DFT results

amorphous InGaZnO4 of low density (4.75 g/cm³), Zn atom (bonded to 3 O at 1.87 to 1.89 Å), defect-free, quenched sample 8
functional: LAK on r2SCAN geometries
remark: such values missed their lab check; a learned potential made the glass
quadrupole coupling C_Q of ⁶⁷Zn: 55.0 MHz